Calculated properties

At the GGA-PBEsol level, germanium(IV) selenide [Fdd2] shows a cell parameter a of 12.38 Å, a b lattice parameter of 23.57 Å, a lattice constant c of 7.118 Å, a D_calc of 4.422 g/cc, a mean nearest-neighbour distance of 2.371 Å and an average bond length from Se to its 2 closest atoms of 2.376 Å. When GeSe2 (orthorhombic) is measured, the density is 4.345 g/cm³.
At the LDA level, a 2D sheet of ordered BiSbSe₀.₅Te₂.₅ shows a CBM depth below vacuum of 4.67 eV.
At the MACE-MPA-0 (machine-learned potential) level, a neutral V(P) center (site 3 of 3) in In₃GaAl₂P₆ [P-4m2] (24-atom cell, from the pure elements) shows a defect formation energy of 2.41 eV.
At the GGA-PBE level, ordered Sn₀.₅Si₀.₅O₂ [C222₁] shows a volume per atom of 17.4 Å³/atom.